DFT results

Compound	Case	Functional	Remark	Result
EtCpH adsorbed on the Ru(10-15) surface	EtCpH: 1-ethylcyclopentadiene	optB88-vdW//rev-vdW-DF2	the same calculation in rev-vdW-DF2 missed its lab check	adsorption energy ΔE<sub>ads</sub> (exothermic negative) -2.96 eV; energy of formation from CH<sub>4</sub>(g) and H<sub>2</sub>(g) 4.12 eV
AlMe2Cl adsorbed on Si(111), with one F on each top Si atom	coverage 0.87 per nm², intact	r²SCAN+rVV10	not checked against measurements; an idealized termination; counts from the monomer, though the vapour can be largely dimers; at best metastable, as a reacted form is lower in r2SCAN+rVV10	adsorbate binding energy E<sub>b</sub> (more negative = stronger binding) -0.48 eV
benzene adsorbed on α-quartz SiO2(0001) with 9.7 geminal silanols per nm²	undissociated, 0.70 molecules/nm²	ωB97M-V//r²SCAN+rVV10	the same calculation in r2SCAN+rVV10 missed its lab check	adsorbate binding energy E<sub>b</sub> (more negative = stronger binding) -0.38 eV
ZrCp(NMe2)3 adsorbed on β-Si3N4(0001) with 6.0 OH and 6.0 NH per nm²	coverage 0.67 per nm², intact	ωB97M-V//r²SCAN+rVV10	not checked against measurements; the surface is metastable, as it has a lower form; at best metastable, as a reacted form is lower in r2SCAN+rVV10	adsorbate binding energy E<sub>b</sub> (more negative = stronger binding) -0.81 eV